Calculated properties

Task: estimate the r2SCAN result for La2Rh4Ga3Sn (P-4m2).
Answer: electrons per atom (filled shells, Ga 4s) 1.2, band centre from the Fermi level (filled shells, Ga 4s) -6.76 eV, electrons per atom (filled shells, Ga 4p) 2.0, band centre from the Fermi level (filled shells, Ga 4p) -2.82 eV, electrons per atom (filled shells, Sn 5s) 1.3 and band centre from the Fermi level (filled shells, Sn 5s) -7.95 eV

Task: estimate the r2SCAN result for rhombohedral BaMg4AgZn2 (R-3m).
Answer: electrons per atom (filled shells, Ba 5p) 6.0, band centre from the Fermi level (filled shells, Ba 5p) -14.11 eV, electrons per atom (filled shells, Ag 4d) 9.9, band centre from the Fermi level (filled shells, Ag 4d) -5.53 eV, electrons per atom (filled shells, Zn 3d) 10 and band centre from the Fermi level (filled shells, Zn 3d) -7.31 eV

Q: What does r2SCAN+rVV10 give for β-palladous chloride?
A: The electrons per atom (filled shells, Pd 4d) is 8.8, the band centre from the valence band top (filled shells, Pd 4d) is -2.04 eV, the electrons per atom (filled shells, Cl 3p) is 5.3 and the band centre from the valence band top (filled shells, Cl 3p) is -3.10 eV.

Q: What does r2SCAN+rVV10 give for CsCuAm2S4 (Cmcm)?
A: The electrons per atom (filled shells, Cs 5p) is 5.9, the band centre from the Fermi level (filled shells, Cs 5p) is -8.30 eV, the electrons per atom (filled shells, Cu 3d) is 9.6, the band centre from the Fermi level (filled shells, Cu 3d) is -2.45 eV, the electrons per atom (filled shells, Am 6d) is 2.0 and the electrons per atom (filled shells, Am 5f) is 6.5.

Q: What does r2SCAN give for orthorhombic MgAu5Zn2 (Fmm2)?
A: The electrons per atom (filled shells, Au 5d) is 9.8, the band centre from the Fermi level (filled shells, Au 5d) is -4.94 eV, the electrons per atom (filled shells, Zn 3d) is 10 and the band centre from the Fermi level (filled shells, Zn 3d) is -7.78 eV.

Task: estimate the r2SCAN result for BaMgAgGa2 (Imm2).
Answer: electrons per atom (filled shells, Ga 4p) 2.8 and band centre from the Fermi level (filled shells, Ga 4p) -2.18 eV

Task: estimate the r2SCAN result for orthorhombic TaVAl (Amm2).
Answer: electrons per atom (filled shells, Ta 5d) 4.0, band centre from the Fermi level (filled shells, Ta 5d) -1.79 eV, electrons per atom (filled shells, V 3d) 4.0, band centre from the Fermi level (filled shells, V 3d) -1.45 eV, electrons per atom (filled shells, Al 3p) 2.4 and band centre from the Fermi level (filled shells, Al 3p) -3.31 eV

Task: estimate the r2SCAN result for rhombohedral YbYAl6(BO3)8 (R32).
Answer: electrons per atom (filled shells, Yb 5d) 1.0, band centre from the valence band top (filled shells, Yb 5d) -3.30 eV, electrons per atom (filled shells, Yb 4f) 13, band centre from the valence band top (filled shells, Yb 4f) -1.76 eV, electrons per atom (filled shells, Y 4d) 1.1 and band centre from the valence band top (filled shells, Y 4d) -3.08 eV

Task: estimate the r2SCAN result for monoclinic NiPdGa (Cm).
Answer: electrons per atom (filled shells, Ga 4p) 2.2 and band centre from the Fermi level (filled shells, Ga 4p) -4.11 eV

Q: What does r2SCAN give for tetragonal La2Ir3AgSn4 (P-4m2)?
A: The electrons per atom (filled shells, La 5d) is 2.1, the band centre from the Fermi level (filled shells, La 5d) is -2.32 eV, the electrons per atom (filled shells, La 4f) is 0.2, the band centre from the Fermi level (filled shells, La 4f) is -1.65 eV, the electrons per atom (filled shells, Ir 5d) is 8.2 and the band centre from the Fermi level (filled shells, Ir 5d) is -2.42 eV.

Task: estimate the r2SCAN+rVV10 result for tetragonal Ba2Sc2Sb2S (I4/mmm).
Answer: electrons per atom (filled shells, Ba 5p) 6.0, band centre from the Fermi level (filled shells, Ba 5p) -14.54 eV, electrons per atom (filled shells, Sc 3d) 1.9, band centre from the Fermi level (filled shells, Sc 3d) -2.77 eV, electrons per atom (filled shells, Sb 5s) 1.7 and band centre from the Fermi level (filled shells, Sb 5s) -9.58 eV

Task: estimate the r2SCAN result for tetragonal Ni15Cu4Ga (P4/mmm).
Answer: electrons per atom (filled shells, Ga 4p) 2.6 and band centre from the Fermi level (filled shells, Ga 4p) -4.40 eV